Within r2SCAN, Y2Cr2C3 (yttrium chromium carbide) (C2/m, #12) is found to have a mean Bader atomic volume of yttrium of 14.7 Å^3, a mean Bader atomic volume of chromium of 11.7 Å^3 and a mean Bader atomic volume of carbon of 14.3 Å^3.

intermetallic La8RhIrPt2 (P2/m, #10) was studied in r2SCAN, where its mean Bader atomic volume of lanthanum equals 30.0 Å^3, its mean Bader atomic volume of rhodium equals 37.1 Å^3, its mean Bader atomic volume of iridium equals 39.5 Å^3 and its mean Bader atomic volume of platinum equals 40.9 Å^3.